DFT results

Cu2Ga2TeS3 (C2) by r2SCAN+rVV10+SOC => ΔE_mix vs. I-42d CuGaS2 and I-42d CuGaTe2 40.49 meV/atom